Computed values

Task: estimate the LAK with a full core hole on r2SCAN geometries result for an O atom (neighbours Ga at 1.80 Å (which has 4 O), Zn at 1.95 Å (4 O), In at 2.08 Å (3 O); 1.72 Å from the defect) at an O vacancy (charge 0; the missing O was bonded to 3 In and 1 Ga; nearest metals In at 2.2 Å, Ga at 2.2 Å, In at 2.4 Å, In at 2.8 Å and In at 3.0 Å) in InGaZnO4 in a low-density amorphous state at 5.53 g/cm³ (spectral broadening 1 eV, measured ZnO peak used as the energy calibration standard) (remark: not checked against measurements; a learned potential made the glass).
Answer: oxygen K-edge photoabsorption cross section at peak 1 of 2 1.13 Mb and σ_abs at O K-edge peak 2 of 2 0.54 Mb